Calculated properties

compound, symmetry, functional, remark, formation enthalpy [eV atom⁻¹]
Mg4NiTl, I422, r2SCAN, -, 0.00
CuAg, Fd-3m, TM, doubtful: it includes the strain energy of another functional's geometry, 0.14
AuAgBr2Cl2, "P-1, triclinic", LDA, doubtful: it includes the strain energy of another functional's geometry, -0.47
ZnPt2Y, "P4/mmm, tetragonal", MS2, -, -0.77
Sc2YS3, "P-3m1, trigonal", HSE06, -, -2.08
Ga4SiGe3Te4, "Cm, monoclinic", r2SCAN+rVV10, -, -0.27
Ta6GeSi2, "P-62m, hexagonal", PET-OMat-S (machine-learned potential), -, -0.37
FeGa, Cmcm, PET-OMat-S (machine-learned potential), not the ground state, 0.00
NbRb4O4, "C2/m, monoclinic", LDA, doubtful: it includes the strain energy of another functional's geometry, -1.83
Zn2CdSrSi2, "P-3m1, trigonal", BEEF-vdW, -, -0.09
CsKRb2Br4F4, Amm2, vdW-DF3-opt1, doubtful: it includes the strain energy of another functional's geometry, -2.03
Mg2CaH6, "P4/mmm, tetragonal", HSE06, -, -0.35
SnInPd, "Ima2, orthorhombic", PET-OMat-S (machine-learned potential), -, -0.39
ordered In0.75Ga0.25Sb, "I-42m, tetragonal", PET-OMat-S (machine-learned potential), -, -0.11
Ga2La4O, "I4/mmm, tetragonal", HSE06, -, -1.19
Pb3MgS4, "C2/m, monoclinic", GAM, -, -0.53